Simulation summary

PBEsol ΔSCF on r²SCAN+rVV10 geometries run on Ru(0001), with a quarter layer of O in hcp hollows (2×2), O atom (bonded to H and C, and to Ru of the surface; donating an H bond to O) of intact adsorbed MeOH, coverage 0.99 per nm² (remark: not checked against measurements) finished: core-level O 1s binding-energy shift (relative to O bonded to H and C in gaseous MeOH, after adding the adsorbate-free surface's work function) = -0.65 eV
harmonic transition-state theory on RPBE//rev-vdW-DF2 run on reaction Mo((CH3)3CN)2(N(CH3)2)2* → Mo(CH3C(CH2)(CH3)N)((CH3)3CN)(N(CH3)2)2* + H* on Mo(321) precovered with 5.4 Al per nm², in-plane cell area 1.67 nm² (remark: may be too fast, as any rise to the separated fragments isn't counted; the reactant is unbound in this method, so this means little) finished: log₁₀ of the forward rate constant k_f (s⁻¹) at 200 °C = 9.6, log₁₀ of the forward rate constant k_f (s⁻¹) at 300 °C = 10.5, log₁₀ of the forward rate constant k_f (s⁻¹) at 400 °C = 11.1
harmonic transition-state theory on rev-vdW-DF2 run on reaction iPr-amd* → CH3CH(CH2)NC(CH3)NCH(CH3)CH3* + H* on Co/Si-terminated CoSi(100), iPr-amd: N,N'-diisopropylacetamidinate (remark: this method missed its lab check on barriers) finished: log₁₀ of the forward rate constant k_f (s⁻¹) at 200 °C = 7.2, log₁₀ of the forward rate constant k_f (s⁻¹) at 300 °C = 8.0, log₁₀ of the forward rate constant k_f (s⁻¹) at 400 °C = 8.6, base-10 logarithm of the per-site reverse rate constant in s⁻¹ at 300 °C and unit coverages = 8.0
r²SCAN with HSE06 band edges run on ferroelectric orthorhombic ZrO₂, Znᵢ defect, under the most favourable growth conditions for the dopant, Δμ_Zn = 0 eV relative to the elemental phase (remark: a lower state may be missing; not checked against measurements) finished: formation energy at the VBM for charge state +2 = -2.96 eV, formation energy at the VBM for charge state +1 = 1.39 eV, formation energy at the VBM for charge state 0 = 5.27 eV, defect formation energy at mid-gap = 2.53 eV
transition-state theory on optB88-vdW//r²SCAN+rVV10 (no better than guessing on published processes) run on pristine Mo(110) compared to a-SiO₂ with a surface OH density of 4.1 per nm², initial uptake of Mo(CO)6 after the inhibitor methanesulfonic acid (100 Pa; a layer with a one-molecule gap in each cell wherever it stays), gas-phase precursor at a pressure of 10 Pa (remark: r2SCAN+rVV10 missed its lab check on sticking probabilities; first steps on ideal surfaces, not a film's selectivity; one patch of a glass that a learned potential made; the limits are for a further step that takes 1 s or no time; the slab has a lower form; this approach missed its lab check on selectivity; uptake on Mo(110) may be too low) finished: lower limit of the common logarithm of the Mo(110)-to-SiO₂ uptake-rate ratio at 150 °C = -4.0, lower limit of the common logarithm of the Mo(110)-to-SiO₂ uptake-rate ratio at 250 °C = -4.1, upper end of the range of log10(rate on Mo(110) / rate on SiO₂) for uptake at 150 °C = -2.7, upper end of the range of log10(rate on Mo(110) / rate on SiO₂) for uptake at 250 °C = -3.1
r²SCAN+rVV10 run on Rh_6 cluster on 1L-MoS₂, lowest-energy 2D structure, lying flat (remark: the program warned about an electronic state; the flat form isn't level) finished: shortest Rh-Rh distance in the cluster = 2.50 Å, closest contact with a surface S atom = 2.19 Å, q_B(cluster) = 0.67 e, sum of the Hirshfeld spin moments of the cluster atoms = 3.3 μ_B, cluster adhesion energy referenced to the unrelaxed gas-phase cluster in its supported shape (positive means bound) = 9.18 eV
r2SCAN meta-GGA run on amorphous oxide of In and Zn in the atomic ratio 1:1, O atom (bonded to 2 In and 2 Zn; 3.94 Å from the defect) at interstitial H (charge -1; as H on metal; nearest metals In at 1.8 Å, Zn at 2.3 Å, Zn at 2.6 Å, Zn at 2.7 Å and In at 3.2 Å) (remark: not checked against measurements; a learned potential made the glass; usually not the lowest form at this charge; without the cell's charged background, about 0.2 eV higher per unit of positive charge; with the core hole its sign may differ) finished: initial-state oxygen 1s core-electron binding energy minus its mean value in the film without defects = -0.41 eV, initial-state O 1s core-level binding energy shift relative to the same atom in the defect-free structure = -0.15 eV
PBE0-D3(BJ)/SMD//B3LYP-D4 run on aqueous cleavage of the Si-O bond of SiF2-O in the ring SiF2O(SiH2O) (a cluster model of strained SiO2) by F⁻, 3 additional explicit water molecules, 1 M etchant, associative mechanism (remark: this method missed its lab check; rough, as its top isn't a saddle) finished: effective activation Gibbs energy at 25 °C (maximum rise above the lowest preceding minimum, reactants included) = 39.9 kJ mol⁻¹, decadic logarithm of the Eyring–Polanyi rate per bond in s⁻¹ at 25 °C with etchant at 1 mol dm⁻³ = 5.8
r2SCAN meta-GGA run on H interstitial in 1:3:2 (In:Ga:Zn) amorphous In-Ga-Zn oxide, mean over O[1Ga+3Zn] environments (remark: a learned potential made the glass; not checked against measurements) finished: relative energy with respect to the average oxygen site, charge +1 = -0.16 eV
scalar-relativistic r²SCAN run on an isolated pair of neutral He and Os atoms, lowest electronic state found, relative to the separate atoms (remark: not checked against measurements; lacks spin-orbit coupling, which matters here) finished: pair potential V(r) at r = 2 Å = 0.538 eV, pair potential V(r) at r = 2.2 Å = 0.311 eV, pair potential V(r) at r = 2.4 Å = 0.182 eV, pair potential V(r) at r = 2.6 Å = 0.106 eV, pair potential V(r) at r = 2.8 Å = 0.061 eV, pair potential V(r) at r = 3 Å = 0.035 eV
PBE0-D3(BJ)/SMD//B3LYP-D4 with no outer waters and a literature proton hydration energy run on H⁺ release from aqueous [VOF₂(H₂O)₃]⁺ to form dissolved [VOF₂(OH)(H₂O)₂] (remark: the same calculation in ωB97M-V/SMD missed its lab check; the method's mean absolute error on like measurements is 4.1 log units) finished: −log K_a at 25 °C = -9.5
ωB97M-V/C-PCM//B3LYP-D4 run on aqueous cleavage of the Zn-O bond of Zn(OH)(H2O)2-OGa(OH)2(H2O) (a cluster model of an oxide of In, Ga, Zn or Sn, such as IGZO or ITO) by HF with H3O⁺, microsolvated by 3 additional H2O, c(preassociated etchant) = 1 mol/L, entering ligand first adds to the metal center (remark: this method missed its lab check; includes the metal's uptake of water; the metal may hold too few waters; forms with a further bridge, which can be much lower, were left out) finished: relative Gibbs energy of the pre-reactive complex (25 °C, separated reactants as zero) = -85.1 kJ mol⁻¹, ΔG of TS1 for Zn-F bond formation at 25 °C with respect to the separate reactants = -56.0 kJ mol⁻¹, free energy at 25 °C of the intermediate with the bond unbroken and a new non-aqua ligand on the metal centre, relative to the isolated reactants = -87.5 kJ mol⁻¹, Gibbs free energy of TS2 (Zn–O bond cleavage) relative to the separated reactants at 25 °C = -75.7 kJ mol⁻¹, ΔG(separated reactants → product complex) at 25 °C = -77.9 kJ mol⁻¹
optB86b-vdW on r²SCAN geometries run on tetragonal Ti₂N (space group P4₂/mnm), vacancy-mediated migration of Mo, at a Ti lattice site with a paired Ti vacancy, rich limits bounded by the pure elements or by spontaneously forming vacancies, no competing compounds included (remark: the same calculation in r2SCAN missed its lab check; diffusion in real samples may be far faster) finished: activation energy of diffusion with equilibrium vacancies, Ti-rich = 6.82 eV, activation energy of diffusion with equilibrium vacancies, N-rich = 4.65 eV
harmonic transition-state theory on r²SCAN+rVV10//rev-vdW-DF2 run on reaction Rh(CH3C(O)CC(CH3)O)(acac)* → Rh(acac)* + CH3C(O)CC(CH3)O* on Al/Rh-terminated RhAl(110), acac: acetylacetonate (remark: the same calculation in rev-vdW-DF2 missed its lab check on barriers; the barrier may be too low, as DFT didn't follow the whole path) finished: log₁₀ of the forward rate constant k_f (s⁻¹) at 200 °C = 8.1, log₁₀ of the forward rate constant k_f (s⁻¹) at 300 °C = 9.1, log₁₀ of the forward rate constant k_f (s⁻¹) at 400 °C = 9.8, base-10 logarithm of the per-site reverse rate constant in s⁻¹ at 300 °C and unit coverages = 5.7
DFT (PBEsol) run on monoclinic (P21/c) HfO2 with Sc on 6.25% of the cation sites and Ta on 6.25% of the cation sites, stress-free, one quasi-random Hf28Sc2Ta2O64 cell finished: average low-frequency dielectric constant at constant strain = 18.8, ε_min^S (static, smallest principal value) = 15.3, intermediate principal low-frequency dielectric constant at constant strain, ionic plus electronic = 19.5, greatest principal value of the static relative permittivity tensor at zero strain change = 21.6
r²SCAN+rVV10 run on amorphous SiO₂ with 4.1 Si-CH₃ groups/nm², butanethiol adsorbed, A = 1.45 nm² per cell (remark: one patch of a glass that a learned potential made; the slab may have a lower form) finished: Δμ_z of the cell on adsorption, with z along the outward normal and positive meaning positive end outward = -0.10 e Å, ZPVE contribution to the adsorption energy = 0.03 eV, harmonic adsorption entropy at 250 °C and 1 bar = -165 J/(mol K)
ωB97M-V//ωB97X-D3(BJ) run on gas-phase dissociative electron attachment e⁻ + Mo(NtBu)Br2 → Mo(NtBu)Br + Br⁻ (remark: not checked against measurements) finished: thermochemical onset at 0 K = 0.34 eV
HSE06 (partly with r²SCAN force constants) + T-matrix and Boltzmann transport run on rock-salt MgO, As_O defect, zero net charge, N↑ − N↓ = 1 (remark: the same calculation in r2SCAN missed its lab check; leaves out scattering by the defect's spin or reorientation) finished: lattice heat conductivity for 1 × 10¹⁷ defects per cubic centimetre at 300 K = 54.8 W/m·K, κ_ph (T = 300 K, n_def = 1 × 10¹⁸ cm⁻³) = 54.2 W/m·K, phonon thermal conductivity at 300 K and a defect density of 1 × 10¹⁹ cm⁻³ = 49.9 W/m·K, κ_ph (T = 300 K, N_def = 1 × 10²⁰ cm⁻³) = 33.2 W/m·K, lattice thermal conductivity at 300 K for a defect concentration of 1 × 10²¹ cm⁻³ = 12.6 W/m·K
ωB97M-V//ωB97X-D3(BJ) run on gas-phase dissociative ionization e⁻ + GeMe(CF3) → GeMe + CF3⁺ + 2 e⁻ (remark: not checked against measurements) finished: thermochemical onset at 0 K = 11.77 eV
harmonic transition-state theory on rev-vdW-DF2 run on conversion of SiF* to F* + Si* on a δ-Ni₂Si(100) slab terminated by its Ni layer (bulk axes b < a < c) (remark: this method missed its lab check on barriers) finished: log₁₀ of the forward rate constant k_f (s⁻¹) at 200 °C = 1.9, log₁₀ of the forward rate constant k_f (s⁻¹) at 300 °C = 3.8, log₁₀ of the forward rate constant k_f (s⁻¹) at 400 °C = 5.1
PBEsol + Landauer transport run on CsCl-type IrAl(110) / 7.9 C atoms nm⁻² / CsCl-type IrAl(110), bottom-to-top order, close-packed directions parallel (remark: the same calculation in r2SCAN missed its lab check on sharp joins of pure metals; an idealized interface; a lower structure may exist) finished: Sharvin-corrected specific resistance = 5.34 fΩ m², electron reflection coefficient R (mean) = 63.2 %, Landauer conductance per unit cross-sectional area = 0.1184 ×10¹⁵ S/m²
r²SCAN+rVV10//rev-vdW-DF2 run on decomposition of surface-bound CH₃CHCHC to surface-bound CH₃CCHC and hydrogen adatom on Ni(111) (remark: not checked against measurements) finished: reaction energy for separately adsorbed reactants and products = -0.07 eV
DFT (PBEsol) run on Nb (space group Im-3m), jump of one solute Hf atom into a neighboring Nb vacancy, 2.86 Å jump with fractional vector 0.5, 0.5, 0.5 (remark: not checked against measurements) finished: activation barrier for the jump = 0.43 eV
rev-vdW-DF2 run on an adlayer of atomic N on Si-terminated PtSi(011) (axes b < a < c), 1.58 nm² cell (remark: not checked against measurements; the surface itself rearranges; at best metastable in rev-vdW-DF2; lies above a mixture of thinner and denser layers in rev-vdW-DF2; may be far too high, as forms that rebuild the surface were set aside) finished: average formation energy per adsorbate at a coverage of 2.5 nm⁻², relative to gas-phase N₂ = 0.59 eV, average formation energy per adsorbate at a coverage of 5.1 nm⁻², relative to gas-phase N₂ = 0.64 eV, average formation energy per adsorbate at a coverage of 6.3 nm⁻², relative to gas-phase N₂ = 0.61 eV, average formation energy per adsorbate at a coverage of 7.6 nm⁻², relative to gas-phase N₂ = 0.63 eV
DFT (PBEsol) run on polar Pca2₁ ZrO₂ with cation-site La and anion-site F fractions of 3.12% and 1.56% respectively, cell relaxed to zero stress, single Zr₃₁LaO₆₃F SQS, all units switched together through Pbcm, oxygen penetrating the cation planes (remark: the same calculation in r2SCAN+rVV10 missed its lab check; real films switch at far lower fields) finished: ideal coercive field from the steepest point of the switching energy profile, forward = 14.1 MV/cm, E_c (intrinsic, max. path slope, backward) = 14.1 MV/cm
scalar-relativistic LDA run on an isolated pair of neutral Cd and W atoms, lowest electronic state found, classical scattering by the repulsive part of the potential, by centre-of-mass energy (remark: not checked against measurements) finished: transport cross section at 100 eV = 5.31 Å², transport cross section at 300 eV = 3.44 Å², transport cross section at 1000 eV = 2.01 Å², transport cross section at 3000 eV = 1.14 Å²
ωB97M-V//ωB97X-D3(BJ) run on the gas-phase dissociative electron attachment e⁻ + GaCl3(OH2) → GaCl2(OH2)⁻ (as loosely held pieces) + Cl (remark: not checked against measurements) finished: thermochemical onset at 0 K = 1.31 eV
r2SCAN meta-GGA run on cubic CoSi₂ (space group Fm-3m), Mn interstitial migration finished: net Bader charge of the Mn atom in the transition state = 0.28 e, Mn magnetic moment at the saddle point = 2.80 μ_B, relaxation volume at the saddle point = 12.8 Å³, minimum Mn-Si distance at the transition state = 2.26 Å, minimum Mn-Co distance at the transition state = 2.84 Å
HSE06 on r²SCAN geometries run on amorphous oxide of In and Ga in the atomic ratio 1:5, O atom (bonded to 1 In and 2 Ga at 1.85 to 2.11 Å) (the lower in coupling of 2 such), quenched structure 2, no defects (remark: such values missed their lab check; a learned potential made the glass) finished: C_Q(¹⁷O) = 5.16 MHz
r²SCAN+rVV10 run on N-covered RuAl(110) at a coverage of 8.0 N atoms/nm², starting from the clean surface, reaction NH3(g) → N(surface) + 3/2 H2(g), surface area of 1.00 nm² per cell (remark: this method missed its lab check; r2SCAN+rVV10's magnetism here may be an artefact; this coverage is unstable against its neighbours, or a lower structure was missed) finished: mean energy of reaction for building up this coverage from zero = 0.50 eV
transition-state theory on HSE06-D3(BJ)//r²SCAN+rVV10 with a CCSD(T) cluster correction run on Si(100)-(2×1), with one H on each dimer atom, reaction Si-H* + SiH4 → Si-SiH3* + H2 (ligand exchange on a hydrogen-ended surface), 1.18 nm² cell (remark: not checked against measurements) finished: lg(k/s⁻¹) for passage over the barrier from the adsorbed state at 300 °C = -13.3, lg(k/s⁻¹) for passage over the barrier from the adsorbed state at 400 °C = -9.6
HSE06 on r²SCAN geometries run on amorphous oxide of In and Ga in the atomic ratio 1:1, H atom (neighbours In at 1.89 Å (which has 4 O), In at 1.96 Å (5 O); nearest O at 2.55 and 2.56 Å) at interstitial H (charge -1; as H on metal; nearest metals In at 1.9 Å, In at 2.0 Å, Ga at 2.6 Å, In at 2.9 Å and Ga at 3.4 Å) (remark: such values missed their lab check, which had only other elements; a learned potential made the glass; usually not the lowest form at this charge; includes a lasting rearrangement of the glass) finished: quadrupolar coupling C_Q(²H) = 0.061 MHz, quadrupolar asymmetry parameter η_Q = 0.04